nickel substituting for silicon at the Σ5 (310)[001] symmetric tilt grain boundary in fluorite CoSi2, site of lowest segregation energy, one solute atom per 0.89 nm² | r²SCAN | d_min(Ni-Si) at the Ni solute 2.27 angstrom | d_min(Ni-Co) at the Ni solute 2.41 angstrom | q_Bader of the Ni solute -0.60 e | Voronoi volume of the Ni solute 13.6 Å^3